formula; symmetry; theory; ΔHf [eV per atom]
Mo3Ru4Al; Cmmm; SOGGA; -0.2